Calculations on aluminium trifluoride (P1) with r²SCAN yield a volumetric mass density of 3.12 g cm⁻³, an energy above the convex hull of competing phases of 43 meV atom⁻¹ and an atomization energy per atom of 5.38 eV atom⁻¹. Measurements on AlF3 (R-3c) find a cohesive energy of 2067.5 kJ/mol (298 K, enthalpy of atomisation at 298.15 K). Measurements on AlF3 (trigonal, R-3c) find a density of 3.1 g/cm³.
With r²SCAN, we obtain for CuMnSe2 (R3m) a volumetric mass density of 5.76 g cm⁻³, an atomization energy per atom of 3.60 eV atom⁻¹ and a density of states at the Fermi level of 0.475 per eV per atom.